Compound, Space group, Theory, Result
LaRhBi2, C2/c, r²SCAN+rVV10, calculated VBM–CBM gap 0.00 eV
Ce3Y5N8, #166, r2SCAN, ⟨V_Bader⟩(Ce) 17.4 Å^3; ⟨V_Bader⟩(Y) 13.4 Å^3; ⟨V_Bader⟩(N) 15.7 Å^3